First-principles data

HSE06@PBE predicts that monoclinic In3Ga2AlN6 in Cm (under +3.6% shear between [001] and [010]) has a calculated lowest direct band-gap energy E_dir of 1.508 eV. WC predicts that TiGeO4 in F-43m (on the lattice of SiGeO4) has a calculated lowest direct band-gap energy E_dir of 5.653 eV.